First-principles data

Compound, Space group, Case, Method, Remark, ΔE_sub [eV]
LaYAl2O6, R32, "Ba substituting for La, 1 in 4", SevenNet-l3i5 (machine-learned potential), -, 4.42
MgZn₃O₄, #221, "O-site P (P_O) (next to 2 Mg and 4 Zn), 1 in every 16 substituted", MACE-MPA-0 (machine-learned potential), -, 5.43
Fe₃Sn, #194, "Sn-site Al (Al_Sn), 1 in every 6 substituted", PBEsol, -, -0.66
InGaN₂, #160, "N-site Se (Se_N) (next to 1 Ga and 3 In), 1 in every 14 substituted", MACE-MPA-0 (machine-learned potential), -, 1.23
magnesium monosulfide, #186, "Mg-site Ag (Ag_Mg) (site 1 of 2), 1 in every 16 substituted", MACE-MPA-0 (machine-learned potential), -, 3.24
Mo₂Se₃Te, #156, "Se-site As (As_Se) (site 2 of 3), (0001)-oriented, in-plane biaxial strain of -1.5%, 1 of 27 sites doped", PBE+D3(BJ), -, 1.30
Zr₄WC₅, #166, "Zr-site Ti (Ti_Zr) (site 1 of 2), 1 in every 16 substituted", PET-OMat-S (machine-learned potential), -, 0.28
β-nickel monoaluminide, -, "Al-site Zn (Zn_Al), 1 in every 16 substituted", PET-MAD-S 1.6 (machine-learned potential), -, 0.75
BaFe₂PAs, #107, "Ba-site Cs (Cs_Ba), 1 in every 5 substituted", BLYP, doubtful: it includes the strain energy of another functional's geometry, 1.58
LaAl2Ge2, P-3m1, "Lu substituting for La, 1 in 6", PBE, -, 0.82
Be4PdZn, F-43m, "Ni substituting for Zn, 1 in 4", SevenNet-0 (machine-learned potential), -, -0.55
LiPSe2, Cc, "As substituting for Se (2-fold site), under +2.4% of biaxial strain in the (100) plane (on the ordered crystal's own axes), 1 in 16", LDA, doubtful: it includes the strain energy of another functional's geometry, 1.27
InGaAlAs₃, #1, "Al-site Hg (Hg_Al) (site 1 of 2), 1 in every 4 substituted", LDA, doubtful: it includes the strain energy of another functional's geometry, 1.76
In₃P₂As, #164, "P-site C (C_P), 1 in every 8 substituted", PET-OMAD-S (machine-learned potential), -, 3.39
HfZrTi₂S₈, #6, "Ti-site Bi (Bi_Ti) (site 1 of 2), 1 in every 4 substituted", PET-OMat-S (machine-learned potential), doubtful: it relaxed to a cell whose proportions differ from the given one's by over 8%, 3.41
GaAlO₃, #148, "Ga-site Sn (Sn_Ga), 1 in every 8 substituted", AM05, doubtful: it includes the strain energy of another functional's geometry, 3.35